- α-quartz SiO2(0001) with 9.7 F per nm², etch step (*O)2SiF2 + F(g) → (*O)SiF3 + *O• (F• breaking the Si-O back bond, from the Si side), 1.44 nm² cell: HSE06-D3(BJ)//r²SCAN+rVV10 (remark: this method missed its lab check on barriers; semilocal DFT tends to lower or remove radicals' barriers) activation barrier (from the adsorbed state) 0.61 eV, transition-state energy (relative to the separated reactants) 0.56 eV, reverse barrier 1.00 eV